Calculated properties

Zr3NbS8 [No. 166] by MS-B86bl => density of states within about 0.4 eV of the Fermi level 0.350 states/eV per atom
Ti8Nb2C7N [P1], close pair by DFT (r2SCAN) => density of states within about 0.4 eV of the Fermi level 0.360 states/eV per atom, interaction energy of the pair (negative for attraction) 0.027 eV
PtPd5Ag4 [P4/mmm] by DFT (PBEsol) => density of states within about 0.4 eV of the Fermi level 0.867 states/eV per atom
ordered ScTe0.25Se0.75 [No. 47], neutral scandium vacancy (V_Sc) (site 3 of 3), cell size N_atoms = 32 by MS-B86bl => density of states within about 0.4 eV of the Fermi level 0.577 states/eV per atom